Simulation summary

crystal  symmetry  system  method  remark  result
KMgBi  P4/nmm  -  DFT (r2SCAN)  -  volume per atom 33.6 Å³ per atom
InGaN2  R3m  -  MS2  -  volume per atom 13.4 Å³ per atom
AsSbSTe₂  -  2D form  DFT (PBEsol)  -  hole effective mass mh* harmonically averaged over directions 0.549 m₀
SnFeGe  Ima2  no spin  DFT (PBEsol)  -  unit-cell edge length a 5.173 angstrom; unit-cell edge length b 6.052 angstrom; unit cell dimension c 6.025 angstrom; D_calc 8.705 g cm⁻³; average nearest-neighbor distance 2.573 angstrom
CoCuTe₃  C2/m  -  rev-vdW-DF2  -  density of states within about 0.2 eV of the Fermi energy 0.799 states/eV per atom; spin polarization near EF -21.62 %; maximum local spin moment 0.594 μ_B
PbSrTi₂O₆  P4/mmm  -  MACE-MPA-0 (machine-learned potential)  -  volume per atom 12.4 Å³ per atom
CoNiGeSi  Pmm2  +2.4% biaxial strain in the (010) plane  DFT (PBEsol)  -  volume per atom 11.9 Å³ per atom
Sn₄AsF₄Cl  Cm  biaxial ε∥ = +2%, (010) plane  DFT-LDA  -  calculated band-gap energy 0.48 eV
SnGeTe₂  Pmn2₁  external pressure of 4 GPa  rev-vdW-DF2  -  maximum first-shell Ge–neighbour separation r_max 2.805 angstrom; volume change -10.28 %
B₃P₂N  Cmc2₁  -  HSE06@PBE  -  calculated direct band gap 2.695 eV
Sc2InGaAl2N6  P1  -  PET-OMat-S (machine-learned potential)  -  Voigt–Reuss–Hill shear modulus 101.3 GPa; Young's modulus E in the Hill approximation 257.0 GPa; max. Γ phonon freq. (computed cell) 672.7 cm^-1; energy relative to the C2 ordering with 71% unlike pairs -3.159 meV/atom
GeSi₅N₈  I-4  external pressure of 4 GPa  DFT (PBEsol)  -  calculated band-gap energy 3.64 eV
IrAl₃  R-3m  under uniaxial strain of -1.6% in the [1-100] direction  DFT (r2SCAN)  -  volume per atom 14.9 Å³ per atom
CdSiN₂  R3m  biaxial ε∥ = +0.5%, (0001) plane  DFT-LDA  -  volume per atom 11.8 Å³ per atom
ScAuP  P-62m  -  DFT (PBE)  doubtful: it includes the strain energy of another functional's geometry  enthalpy of formation -0.74 eV/atom
CaCdO₂  P4/mmm  biaxial ε∥ = +1.2%, (001) plane  DFT (PBE)  -  volume per atom 14.1 Å³ per atom